Within r²SCAN, the Ar interstitial (Ar_{i}) in alpha-Ga2O3 (R-3c, No. 167) (remark: the guest may have taken a host atom's site; this charge state isn't settled) is found to have a net atomic charge of Ar from Bader analysis, defect charge state +4 of 0.02 e.